Calculated properties

Within AM05, orthorhombic Ba2Sr6Mg (Immm) (remark: doubtful: it includes the strain energy of another functional's geometry) is found to have a mixing energy relative to Ba8Mg and Sr8Mg in the I4/mmm structure of -2.252 meV atom⁻¹.